Computed values

r²SCAN gives CuCd3 [P6_3/mmc] an enthalpy of formation of 0.0 eV/atom.
PBEsol with the dimer method gives the Tl primary knock-on atom in GaSb strained by +2.2% an Ea (return) of 0.455 eV.
r²SCAN predicts that Ti4VSn3 [P-31m] has a largest local moment of 1.41 μB, a magnetization of 0.05 T and a spin polarization ratio at the Fermi energy (absolute value) of 21 %.
r²SCAN predicts that ZrGeSi [Cmcm] has a V/N of 18 A^3/atom.
r²SCAN gives SrMgNi3Zn [P-6m2] a V/N of 16 A^3/atom.
PBEsol predicts that ZrWRu2P2 [P2_1/m] has an enthalpy of formation of -0.8 eV/atom.
r²SCAN+rVV10 gives a (110)-oriented surface of ThRu [Pm-3m] a surface energy of 1.3 J m⁻².
r²SCAN predicts that HfIr2Pt [C2/m] has an enthalpy of formation of -1.0 eV/atom.
r²SCAN predicts that Ru5Ir3B4 [P-6m2] has a density ρ of 13.66 g cm⁻³, an E_hull (compound itself excluded from the hull) of 52 meV per atom, an atomisation energy per atom of 6.67 eV/atom and a total DOS at the Fermi energy of 0.48 per eV per atom.
r²SCAN+rVV10 gives LuOs2As2 [I4/mmm] a V/N of 17 A^3/atom.
r²SCAN gives a (001)-oriented surface of NaPtAs [I4_1md] a surface energy of 0.8 J m⁻².
r²SCAN+rVV10 predicts that CdThTeO6 [P312] has a density ρ of 7.49 g cm⁻³, an E_hull (compound itself excluded from the hull) of 43 meV per atom and an atomisation energy per atom of 5.24 eV/atom.
HSE06+D3 predicts that PbSb2O6 [P-31m] has a computed minimum direct band gap of 3.80 eV, a density ρ of 7.04 g cm⁻³ and an E_hull (compound itself excluded from the hull) of -74 meV per atom.
r²SCAN+rVV10 predicts that BaAgBi [Pmmn] has a computed band-gap energy of 0.0 eV.
r²SCAN+rVV10 predicts that WSeS [Pnma] has a V/N of 20 A^3/atom.
VASP (HSE06 single points, Freysoldt) gives O3c vacancy with one Ga neighbor in ZrO2 under Δμ(O) = −3 eV a trap depth of the first electron of 1.09 eV, a relaxation energy (1st e⁻) of 1.17 eV, an optical ionization energy of the first trapped electron of 2.26 eV and a binding energy of 1.14 eV.
PET-MAD (on structures that it relaxed, not DFT) gives a (103)-oriented surface of SmNi2Si2 [I4/mmm] a dissociative adsorption barrier of gas-phase N2 (MLIP, on MLIP-relaxed structures) of 0.84 eV and an activation energy for N2* dissociation (ML potential energies and geometries) of 1.43 eV.
VASP (PBEsol with hybrid band edges) predicts that aluminum-doped 4H-SiC with a doping concentration of 10^18.5 cm⁻³, grown at 1525 °C and anion share 0.8 has a log₁₀ of the free-hole density nh in cm⁻³ of 16.24, a thermal ionisation energy of the acceptor of 0.354 eV, a log10 of the compensating charge density in cm⁻³ of 14.55 and a chemical potential excess over saturation of -0.489 eV.
PBE predicts that a (211)-oriented surface of Ir2Sb [Fd-3m] has an electron work function of 4.6 eV.
r²SCAN+D4 predicts that TeOBr2 [P2_1/m] has an enthalpy of formation of -0.6 eV/atom.
r²SCAN predicts that a (001)-oriented surface of BaScPt2 [P2_1/m] has a surface energy of 0.7 J m⁻².
r²SCAN gives Ca6Cu16Al7 [Fm-3m] a V/N of 16 A^3/atom.
r²SCAN predicts that the (110) surface of B2 PdCu [Pm-3m] has a surface energy of 1.6 J m⁻².
r²SCAN gives NaSrBi [P4/nmm] a V/N of 34 A^3/atom.